Computed values

tetragonal BaCa2PAs (P4mm) was studied in WC (remark: doubtful), where its hole eff. mass (directional harmonic avg.) equals 1.530 m_0.
Within GLLB-SC, Mg2ZnHgSTe3 (Pmm2) is found to have a hole eff. mass (directional harmonic avg.) of 0.572 m_0.